compound; case; method; remark; thermodynamic threshold energy at 0 K [eV]
reaction Co(SiH₃)(g) + e⁻ → Co⁺(g) + SiH₃⁻(g) + e⁻; -; CCSD(T)//ωB97X-D3(BJ); not checked against measurements; 8.59
dissociative attachment process e + IrCl₄ → Cl + IrCl₃⁻ in the gas phase; -; CCSD(T)//ωB97X-D3(BJ); "not checked against measurements; a ground state's spin is unsure"; -1.29
dissociative attachment process e + CHFBrI → H + CFBrI⁻ in the gas phase; -; PBE0-D3(BJ)//ωB97X-D3(BJ); not checked against measurements; 1.60
gas-phase dissociative ionization e⁻ + TMCTS → C3H13O4Si4 (SMILES C[SiH]1O[SiH]O[SiH](C)O[SiH](C)O1) + CH3⁺ + 2 e⁻; parent molecule: 2,4,6,8-tetramethylcyclotetrasiloxane; ωB97M-V//ωB97X-D3(BJ); not checked against measurements; 13.87
gas-phase electron-impact dissociative ionization Rh(OH) + e⁻ → OH⁺ + Rh + 2e⁻; -; ωB97M-V//ωB97X-D3(BJ); "not checked against measurements; a ground state's spin is unsure; an atom's spin-orbit lowering may be too small"; 16.19
gas-phase dissociative ionization e⁻ + Sn(OH)(Me-amd) → Sn(Me-amd)⁺ + OH + 2 e⁻; Me-amd: N,N'-dimethylacetamidinato; PBE0-D3(BJ)//ωB97X-D3(BJ); not checked against measurements; 9.46
gas-phase ion-pair formation e⁻ + SiMe3(dmae) → SiMe2(dmae)⁺ + CH3⁻ + e⁻; dmae: 2-dimethylaminoethoxo; ωB97M-V//ωB97X-D3(BJ); not checked against measurements; 7.66
gas-phase DEA reaction SiH₃(OH) + e⁻ → SiH₂(OH) + H⁻; -; ωB97M-V//ωB97X-D3(BJ); not checked against measurements; 3.19